First-principles data

Compound	Symmetry	Functional	Result
Y₂Ni₆B	Fm3̄m	SevenNet-l3i5 (machine-learned potential)	softest optical mode frequency at q = 0 (negative if unstable) 69.73 cm⁻¹
ZnGa₂Se₂S₂	C2	r2SCAN+D4	theoretical energy band gap 2.03 eV